DFT results

[B2GP-PLYP-D3(BJ)//ωB97X-D3(BJ)] I atom loss from gaseous IrI(CO)₂ to form Ir(CO)₂ (remark: not checked against measurements; includes a large, rough spin-orbit shift): ΔE_diss(0 K) = 2.95 eV
[LAK on r2SCAN geometries] amorphous In-Ga-Zn oxide (In:Ga:Zn = 1:3:2), O atom (neighbours Ga at 1.83 Å (which has 4 O), Zn at 1.96 Å (5 O), In at 2.04 Å (4 O); 2.84 Å from the defect) at an O vacancy (charge +1; the missing O was bonded to 2 In, 1 Ga and 1 Zn; nearest metals In at 2.0 Å, In at 2.0 Å, Ga at 2.2 Å, Zn at 2.5 Å and Zn at 3.6 Å) (remark: a learned potential made the glass; this form is never the stable one in HSE06): integrated s spin density within the atom's PAW sphere = 0.007 electrons, p component of the local spin magnetization in the PAW sphere = 0.060 electrons
[r2SCAN+rVV10] PH₃ adsorbed on the hydroxylated (010) surface of β-Ga₂O₃ bearing 5.8 terminal OH/nm² and 5.8 bridging OH/nm², molecular adsorption, coverage 0.73 nm⁻²: total Bader charge summed over the adsorbate atoms, net of nuclear charge = 0.09 e, change in vacuum level on adsorption = -0.28 eV
[scalar-relativistic MP2] free pair of neutral cesium and tantalum atoms, head-on approach along the lowest potential curve found, at the stated c.m. energy (remark: not checked against measurements): turning-point distance for a collision energy of 300 eV = 1.014 Å
[transition-state theory on r2SCAN+rVV10] Si(100)-(2×1) with H-Si-Si-H surface dimers (one H per dimer atom), reaction Si-H* + SiCl4 → Si-Cl* + SiHCl3, 1.18 nm² periodic slab, gas held at 10 Pa (remark: this method missed its lab check on sticking probabilities): Arrhenius activation energy Ea with the adsorbed state as initial state, T = 250 °C = 1.64 eV, log10 of the first-order pre-exponential factor for reaction of the adsorbed species in s⁻¹ at 250 °C = 12.0, log10 of the surface reaction rate constant relative to the adsorbed state, k in s⁻¹, T = 250 °C = -3.8, log kb (base 10, backward reaction, s⁻¹) at 250 °C = -4.6, base-10 logarithm of the reactive sticking coefficient, 250 °C = -17.7
[r2SCAN with half a core hole] amorphous In-Zn oxide (In:Zn = 1:1), O atom (neighbours Zn at 1.92 Å (which has 4 O), Zn at 2.02 Å (4 O), In at 2.13 Å (6 O), Zn at 2.45 Å (5 O); 2.28 Å from the defect) at an O vacancy (charge 0; the missing O was bonded to 1 In and 3 Zn; nearest metals In at 1.5 Å, Zn at 1.7 Å, Zn at 2.4 Å, Zn at 2.4 Å and In at 3.4 Å) (remark: such values missed their lab check; a learned potential made the glass): E_onset(with defect) − E_onset(without defect) for the same atom's O K-edge absorption = -0.01 eV, O K-edge XAS spectral centroid relative to that of the same atom in the absence of the defect = -0.38 eV
[r2SCAN+rVV10] bare Mo(110), reaction SiMe3(NHSiMe3) → hmds* + H* (by N-H scission; SiMe3(NHSiMe3) = hexamethyldisilazane), 1.12 nm² cell: QTAIM charge of the reacting N atom at the transition state = -2.00 e, QTAIM charge of the reacting H atom at the transition state = -0.04 e
[TASK] B on Si's site with added H near the interface of amorphous SiO2 on amorphous InGaZnO4 (model 2), 3.0 Å into the amorphous SiO2 from interface 1 (remark: one site in one model; shallow levels aren't counted): lowest-formation-energy charge state across the whole amorphous InGaZnO₄ band gap = 0.00 e
[transition-state theory on ωB97M-V//r2SCAN+rVV10] methylated amorphous SiO₂ as a model for SiOCH, with 2.8 Si–CH₃ nm⁻² and 1.4 OH nm⁻², reaction O-H* + HfCp2Cl2 → O-Hf(C5H5)2Cl* + HCl (HfCp2Cl2 = dichlorobis(cyclopentadienyl)hafnium), 1.45 nm² periodic slab, gas held at 10 Pa (remark: r2SCAN+rVV10 missed its lab check on sticking probabilities; one patch of a glass that a learned potential made; the slab may have a lower form): Arrhenius activation energy Ea with the adsorbed state as initial state, T = 250 °C = 0.60 eV, log10 of the surface reaction rate constant relative to the adsorbed state, k in s⁻¹, T = 250 °C = 6.0, log kb (base 10, backward reaction, s⁻¹) at 250 °C = 7.6, base-10 logarithm of the reactive sticking coefficient, 250 °C = -4.0
[DFT-r2SCAN] melt-quenched amorphous InGaZnO₄ (quench rate 3 K/ps), O atom (bonded to 1 In, 2 Ga and 1 Zn; 2.81 Å from the defect) at an O vacancy (charge 0; the missing O was bonded to 1 In, 1 Ga and 2 Zn; nearest metals In at 1.5 Å, Ga at 1.8 Å, Zn at 2.2 Å, Zn at 2.7 Å and Ga at 3.5 Å) (remark: such values missed their lab check; a learned potential made the glass; includes a lasting rearrangement of the glass): ¹⁷O quadrupole coupling constant (C_Q) = -2.98 MHz, EFG asymmetry parameter η = 0.11
[ωB97M-V/SMD//B3LYP-D4] the aqueous cleavage of the Si-Si bond of SiHF-Si on an edge of a ten-atom cage cut from silicon and capped with H, as on a (100) face (a cluster model of silicon) by F⁻, 3 further explicit waters, etchant at 1 mol/L, associative path (remark: this method missed its lab check; the change with temperature is unreliable; B3LYP-D4 and ωB97M-V disagree, so the saddle may be misplaced): ΔG‡ at 80 °C (maximum rise in G from the reactants or any prior minimum) = 58.7 kJ/mol, per-bond log10 TST rate (rate in s⁻¹) for 1 M etchant at T = 80 °C = 4.2
[RPBE//r2SCAN+rVV10] bare (0001) face of ruthenium, H2O adsorbed on a full inhibitor layer of 3-hexyne (bound by hexyne → C6H9* + ½ H2; 3.2 per nm²), supercell area of 1.57 nm² (remark: r2SCAN+rVV10 missed its lab check on layers' densities and losses): molecular adsorption energy, E(surface + molecule) − E(surface) − E(molecule) = 0.42 eV
[ωB97X-D3(BJ)] gaseous TaOBr2, name: dibromooxotantalum: charge on the Ta atom from Hirshfeld population analysis (HPA) = 0.62 e, charge on the O atom from Hirshfeld population analysis (HPA) = -0.37 e, Hirshfeld charge per Br atom = -0.13 e, Hirshfeld spin on Ta = 0.98, Hirshfeld spin on O = -0.01, Hirshfeld spin density on each bromine atom = 0.01
[HISS] •O≡Hf3 center near the interface of a-HfO₂ with single-layer WS₂, depth in a-HfO₂ = 1.9 Å, relative to interface 1 (remark: one site in one model; shallow levels aren't counted): thermodynamically stable charge state over the entire 1L-WS₂ band gap = -1 e
[HSE06+D3(BJ)//r2SCAN+rVV10] single zinc atom supported on bare α-Al₂O₃(0001), adsorption only, no surface reaction (remark: the same calculation in r2SCAN+rVV10 missed its lab check; the program warned about an electronic state): energy gain on adsorption of an isolated atom, E(slab) + E(free atom) − E(adatom/slab) = 0.37 eV
[HSE06-D3(BJ) on r2SCAN+rVV10 geometries] parallel bilayer of ZrS2 on H-MoTe2 in AbA BcA stacking, stacking written from the bottom layer up, anion sites capitalized, lattice mismatch fully accommodated by strain (remark: not checked against measurements): dipole potential step (upper vacuum relative to lower vacuum) = -96.1 mV
[PBE0-D3(BJ)//ωB97X-D3(BJ)] post-reactive complex in the gas-phase abstraction reaction of H atoms with MoOF₄ to give MoOF₃ and HF, in the doublet electronic state (remark: not checked against measurements): enthalpy change from the free reactants at 298 K = -178.2 kJ/mol
[harmonic transition-state theory on r2SCAN+rVV10//rev-vdW-DF2] SiH₂CH₃* → SiHCH₃* + H* step on the Si-terminated PtSi(011) slab (axes b < a < c) (remark: the same calculation in rev-vdW-DF2 missed its lab check on barriers): log10 kf(200 °C) in s⁻¹ = 5.1, log10 kf(300 °C) in s⁻¹ = 6.3, log10 kf(400 °C) in s⁻¹ = 7.2, log10 of the reverse rate constant in s⁻¹ at 300 °C, per site at unit coverages = 3.5
[rev-vdW-DF2 + harmonic transition-state theory] H diffusion into the Rh(111) surface, the most weakly bound atom of an adsorbed layer of 14.2 H atoms/nm² (8 per cell), with the others left on the surface, from its most stable site up to 2.15 Å deep to that 2.15 to 4.3 Å deep, no tunneling (remark: not checked against measurements): lg(k/s⁻¹) at 200 °C = 6.8, lg(k/s⁻¹) at 300 °C = 7.9, lg(k/s⁻¹) at 400 °C = 8.6
[r2SCAN with semicore states] amorphous InZnO_x (In/Zn = 1/3), In atom (bonded to 5 O at 2.02 to 2.56 Å), melt-quench model no. 4, without defects (remark: such values missed their lab check, which had only other elements; a learned potential made the glass): quadrupole coupling constant C_Q of ¹¹⁵In = -261 MHz
[DFT-r2SCAN] polar orthorhombic (space group No. 29) ZrO₂ co-substituted with La (6.25% of cation sites) and Si (3.12% of cation sites) plus compensating O-site vacancies (1.56% of O sites), no applied stress, one SQS realization with cell contents Zr₂₉La₂SiO₆₃ (remark: not checked against measurements; the polar phase is strongly distorted): ε∞ (mean) = 4.91
[rev-vdW-DF2] Cu(111) with adsorbed BCl₃: closest Cl(ads)–Cu(surf) contact = 2.48 Å, closest B(ads)–Cu(surf) contact = 2.34 Å, adsorbate Cl–B bond length = 1.87 Å
[RPBE//rev-vdW-DF2] reaction IrO(EtCp)* → Ir(EtCp)* + O* on Ir(211) (remark: this method puts whole depositions too far uphill): ΔEr (each adsorbed species calculated separately) = -1.01 eV
[optB88-vdW//rev-vdW-DF2] the reaction SiCl4* → SiCl3* + Cl* on Co(0001) (remark: the same calculation in rev-vdW-DF2 missed its lab check; DFT didn't follow the whole path): activation barrier relative to the adsorbed reactant = 0.55 eV, transition-state energy referenced to the vapor-phase reactant = 0.00 eV